compound, case, theory, remark, energy of reaction for ligand uptake [eV]
amorphous Al2O3 with 7.2 F per nm², "reaction Al* + F* + HI(g) → AlI* + HF(g) at a top Al atom (originally bonded to 2 O and 2 F), 1.11 nm² cell", r²SCAN+rVV10, "not checked against measurements; one patch of a glass that a learned potential made; the surface is metastable, as it has a lower form", 0.37